Computed values

With HSE06, we obtain for SrMgPdZn (R3m) a calculated band gap of 0.00 eV. With HSE06, we obtain for Al3GaN4 (Amm2) an ω_max(Γ) of the simulation cell of 817.3 cm^-1 and a mixing enthalpy with respect to P42/mnm GaN and P42/mnm AlN of 5.427 meV atom⁻¹. With PET-MAD-S 1.6 (machine-learned potential), we obtain for Mg4Zn2In (R-3m) a polycrystalline shear modulus in the Voigt-Reuss-Hill approximation of 9.79 GPa, a VRH-averaged elastic modulus E of 27.34 GPa, a stiffness matrix element C11 of 72.48 GPa, a stiffness matrix element C12 of 43.95 GPa, a stiffness matrix element C13 of 24.11 GPa and a stiffness matrix element C33 of 71.68 GPa. With SevenNet-l3i5 (machine-learned potential), we obtain for Ba3InO (Pm-3m) (+1% equibiaxial strain in (001)) a V/N of 34.7 Å^3/atom. Calculations on NbTaCo (Imma) (lattice fixed to that of NbTaV) with HSE06 yield a softest optical mode frequency at q = 0 (negative if unstable) of 61.94 cm^-1. With PBEsol, we obtain for Ag6TeO6 (R-3) a V/N of 14.1 Å^3/atom. With r²SCAN, we obtain for La3CuO6 (P2/m) (remark: doubtful) an electron band mass of 2.07 m_e. Calculations on InGa7Se6S2 (P3m1) (at a pressure of 1 GPa) with rVV10 (remark: without LO-TO splitting) yield a highest phonon wavenumber at q = 0 (without LO–TO splitting) of 309 cm^-1. Calculations on SrCaAlTaO6 (F-43m) with MACE-MPA-0 (machine-learned potential) yield a polycrystalline shear modulus in the Voigt-Reuss-Hill approximation of 87.84 GPa, a VRH-averaged elastic modulus E of 224.0 GPa, an ω_max(Γ) of the simulation cell of 845.6 cm^-1, a VRH Poisson's ratio of 0.275, a longitudinal sound speed in the polycrystalline material of 6.852 km/s and a transverse sound velocity v_t of the polycrystalline aggregate of 3.817 km/s. Calculations on YScSb (P4/nmm) with HSE06 yield a calculated band gap of 0.00 eV. With PBEsol, we obtain for Pd10ZnIn (C2/m) a bulk elastic modulus of 188 GPa. With HSE06, we obtain for Pt (platinum) (Fm-3m) (+1.5% equibiaxial strain in (111)) a DOS near E_F (about ±0.2 eV) of 1.292 states/eV per atom and an avg. Fermi velocity v_F of 5.375 10⁵ m/s. With PBEsol+U+SOC, we obtain for rutile niobium dioxide (lattice fixed to that of MoO2) a calculated band gap of 0.00 eV. Experimentally, unstrained NbO2 (I41/a) has a band gap of 0.88 eV. Calculations on AsSeCl (P63mc) with r²SCAN+D3(BJ) yield an electron band mass of 0.31 m_e. Calculations on LaRh2In2B (P4/mmm) (lattice fixed to that of LaCo2In2B) with HSE06 (remark: without LO-TO splitting) yield a highest phonon wavenumber at q = 0 (without LO–TO splitting) of 472 cm^-1. Calculations on AsTe2 (C2/m) (strained +4.5% in shear between [001] and [010]) with LDA (remark: without LO-TO splitting) yield a highest phonon wavenumber at q = 0 (without LO–TO splitting) of 195 cm^-1.